## CsLuO2 (I-42d)
r2SCAN+rVV10 results
crystallographic density D$_{x}$: 6.39 g cm⁻³
energy above the lowest-energy combination of other phases: 55 meV per atom
cohesive energy: 5.66 eV per atom
measured: CsLuO2 (phase not stated): density = 7.8 g/cm³

## CrLi$_{2}$O$_{4}$V (P2/m)
r2SCAN+U results
remark: the magnetic order is undecided
largest local moment: 2.41 Bohr magnetons
saturation magnetization: 0.16 T
lowest energy among non-FM spin configurations, referenced to FM: -53 meV per magnetic atom

## zinc-blende cadmium telluride (F-43m)
DFT-HSE06 results
theoretical band gap: 1.55 eV
measured: band gap = 1.49 eV (zincblende, 298 K, direct)

## Al$_{2}$As$_{4}$Cs$_{2}$Si (Ibam)
r2SCAN+rVV10 results
net magnetization: 0.00 μ_B/atom

## F$_{6}$NiTi (R-3)
r2SCAN+rVV10 results
formation enthalpy: -3.18 eV per atom

## NOI (nitrosyl iodide) (Pnma)
DFT-HSE06 results
theoretical band gap: 1.81 eV

## Ba$_{2}$Bi$_{2}$Ca (Cmc2$_{1}$)
r2SCAN+rVV10 results
volume per atom: 43.4 Å^3/atom

## Al$_{3}$N$_{5}$TiZn (P6$_{3}$mc)
DFT-r2SCAN results
formation enthalpy: -1.38 eV per atom